Compound & Space group & Case & Method & Remark & Result \\
\hline
W2Mn3Si & P63/mmc & -3.6% uniaxial strain along [0001] & GGA-PBEsol & - & net magnetization 0.6 μB/atom \\
LiMnF$_3$ & No. 167 & - & WC & not the ground state & computed energy band gap 1.5 eV \\
Ge2HfTiO6 & I4mm & - & GGA-PBEsol & - & lowest zone-center optical phonon frequency (negative if imaginary) -187.8 cm-1 \\
Zn$_4$S$_2$SeTe & No. 156 & P3m1 order with 40% unlike pairs & Stillinger-Weber (force field) & - & energy difference ΔE with respect to the P3m1 arrangement having 20% dissimilar-atom pairs 3.451 meV per atom \\
BiSbTe$_3$ & No. 10 & - & PBE+D3(BJ) & - & volume 33 Å³/atom \\
HfW$_2$Mo$_3$N$_6$ & No. 164 & +2.25% biaxial strain in the (11-20) plane, other dimensions held & PET-OMAD-S (machine-learned potential) & - & strain energy 25.11 meV per atom; half-trace of the in-plane stress tensor (compression negative) 16.68 GPa \\
ordered Mg$_{0.5}$Zn$_{0.5}$O & No. 12 & at 2.5 GPa & rigid-ion Morse (force field) & - & volume 9 Å³/atom \\
AgAuO & No. 67 & at 2.5 GPa & GGA-PBEsol & - & volume 17 Å³/atom \\
tetragonal perovskite PbVO$_3$ & - & no spin & GGA-PBE & doubtful: it includes the strain energy of another functional's geometry & energy relative to the ferromagnetically initialized configuration 140.1 meV per V atom \\
CdSnO3 & R32 & on the lattice of ZnSnO3 & r2SCAN+rVV10 & - & hole eff. mass (directional harmonic avg.) 1.296 mₑ \\
Sc2SSeTe & - & isolated sheet & HSE06 & doubtful & E$_{vac}$ − E$_{CBM}$ 4.2 eV \\
Cd$_3$HgSTe$_3$ & No. 44 & - & LDA & - & total-energy difference E − E(ordered R3m) 0.162 meV per atom \\
In$_6$P$_2$As$_3$Sb & No. 156 & - & GGA-PBEsol & - & ΔE$_f$ 0.0 eV per atom \\
GaAlNAs & No. 156 & +2% biaxial strain in the (0001) plane & GGA-PBEsol & - & ε$_{zz}$ (z normal to the (0001) plane) -1.075 % \\
HfNbN2 & I41/amd & - & GGA-PBE & - & DOS near E$_F$ (about ±0.2 eV) 0.451 states/eV per atom \\
FeRh$_2$Pd & No. 99 & - & WC & - & net magnetization 0.7 μB/atom \\